compound & case & theory & remark & estimated outward kinetic energy of the ejected BrAl after a recoil of 3.392 eV [eV] & estimated outward kinetic energy of the ejected BrAl after a recoil of 3.579 eV [eV] & estimated outward kinetic energy of the ejected BrAl after a recoil of 4.678 eV [eV] & estimated outward kinetic energy of the ejected BrAl after a recoil of 5.011 eV [eV] \\
\hline
clean Al(110) surface after addition of 1.1 Br/nm² & recoil ejection of Br from the surface, momentum imparted along the outward normal to the topmost atom, Br, held to the surface by 1 Br-Al bond, 0.90 nm² surface cell at 0 K & r²SCAN molecular dynamics & not checked against measurements & 0.06 & 0.16 & 0.75 & 0.63 \\